Simulation summary

At the r2SCAN level, Ca2ScRh4As3 (P-4m2) shows an imaginary part of the interband dielectric function at 3 eV of 14 and an imaginary part of the interband dielectric function at 5 eV of 7.0.

According to r²SCAN+rVV10, ordered PbTe₀.₅Se₀.₅ (R-3m, rhombohedral) has a minimum Pb–Se interatomic distance of 3.09 angstrom and a minimum Pb–Te interatomic distance of 3.23 angstrom.

At the GW (G0W0 from r²SCAN) level, ZnIn3AsSe4 (P1) shows a calculated VBM–CBM gap of 1.89 eV.

According to r2SCAN, Au₂Zr₃ (P4/mmm, tetragonal) has a μ_0M of 0.034 T and a spin polarization of the density of states at the Fermi level of 7 %.

According to r2SCAN, La₂MnNZn (P4/mmm, tetragonal) has a mean Bader effective charge Q_B of La of 1.32 e, a mean Bader effective charge Q_B of Mn of 0.22 e, a mean Bader effective charge Q_B of Zn of -1.13 e and a mean Bader effective charge Q_B of N of -1.74 e.

At the HSE06 level, GaMn₃Se₈V (R3m, rhombohedral) shows a calculated VBM–CBM gap of 0.00 eV.

According to r2SCAN, FePd₅ (P-62m, hexagonal) has a hyperbolic spectral bandwidth Δ(ħω) of 0.00 eV and an interband ε_2 averaged over 800–2500 nm of 55.

According to r2SCAN, GePtTm (Pnma, orthorhombic) has a 5d-projected electron count per Tm site in the occupied bands of 2.1, a centroid of the occupied Tm 5d PDOS (E_F = 0) of -3.10 eV, a 5d-projected electron count per Pt site in the occupied bands of 8.9, a centroid of the occupied Pt 5d PDOS (E_F = 0) of -3.91 eV, a 4s-projected electron count per Ge site in the occupied bands of 1.4 and a centroid of the occupied Ge 4s PDOS (E_F = 0) of -9.31 eV.

According to r2SCAN, Cs₃Np₂O₉Sr (P-3m1, trigonal) has a calculated fundamental gap including spin–orbit effects of 0.00 eV.

At the r2SCAN level, Co₂La₆Zn (Immm, orthorhombic) shows a largest spin magnetic moment in an atom-centered sphere of 0.33 μB.

According to r2SCAN, CoPd (R-3m, rhombohedral) has a minimum Co–Pd interatomic distance of 2.63 angstrom.

At the r2SCAN level, Mg₄MnPd₅ (P4/mmm, tetragonal) shows a heat of formation of -0.67 eV per atom.